Computed values

compound & symmetry & system & method & remark & result \\
\hline
cubic BTO & Pm-3m, no. 221 & -0.75% biaxial strain in the (001) plane & PBEsol & doubtful & harmonic average of the effective mass of holes over crystal directions 1.103 m_0 \\
HfMnO3 & R3c, no. 161 & -0.75% biaxial strain in the (0001) plane & PBE & doubtful & harmonic average of the effective mass of holes over crystal directions 6.293 m_0 \\
ilmenite-type ZnTiO3 & R-3 & - & PBEsol & - & harmonic average of the effective mass of holes over crystal directions 1.406 m_0 \\
CdZnS2 & P-4m2 & on the lattice of CdZnSe2 & PBEsol & - & harmonic average of the effective mass of holes over crystal directions 0.273 m_0 \\
C3Si2 & R3m, no. 160 & - & r2SCAN & - & harmonic average of the effective mass of holes over crystal directions 0.601 m_0 \\
InN6Sc3Y2 & Cm, no. 8 & -3.6% biaxial strain in the (001) plane, other dimensions held & PBE & - & harmonic average of the effective mass of holes over crystal directions 0.399 m_0; elastic strain energy 49.85 meV per atom; average in-plane stress (σ_xx + σ_yy)/2 (tensile > 0) -18.42 GPa \\
PbSi9 & I-4 & - & GLLB-SC & - & harmonic average of the effective mass of holes over crystal directions 0.224 m_0 \\
AlHO2 & Cmc21, no. 36 & - & mBJ & doubtful & harmonic average of the effective mass of holes over crystal directions 1.380 m_0 \\
CO6Si2 & C222, no. 21 & - & r2SCAN+rVV10 & doubtful & harmonic average of the effective mass of holes over crystal directions 2.463 m_0 \\
SSc2Se2 & P-6m2, no. 187 & - & rSCAN & - & harmonic average of the effective mass of holes over crystal directions 0.253 m_0 \\
NbO5V & Cm, no. 8 & +1.5% biaxial strain in the (001) plane & PBE & - & harmonic average of the effective mass of holes over crystal directions 2.184 m_0; elastic strain energy 5.542 meV per atom; average in-plane stress (σ_xx + σ_yy)/2 (tensile > 0) 4.444 GPa \\
GaNaTe2 & I-42d, no. 122 & on the lattice of AgGaTe2 & r2SCAN & - & harmonic average of the effective mass of holes over crystal directions 0.488 m_0 \\
Bi2S3 (bismuth(III) sulfide) & Pnma, no. 62 & -2% uniaxial strain along [010] & LDA & - & harmonic average of the effective mass of holes over crystal directions 1.406 m_0 \\
LuScTa2Se8 & Cm & +3% biaxial strain in the (010) plane, other dimensions held & PBE & - & harmonic average of the effective mass of holes over crystal directions 1.308 m_0; elastic strain energy 12.44 meV per atom; average in-plane stress (σ_xx + σ_yy)/2 (tensile > 0) 2.212 GPa \\
monoclinic aluminum niobate & - & - & PW91 & doubtful & harmonic average of the effective mass of holes over crystal directions 2.980 m_0 \\
Al5P2As2Sb & I-4m2 & - & PBEsol & doubtful & harmonic average of the effective mass of holes over crystal directions 0.391 m_0 \\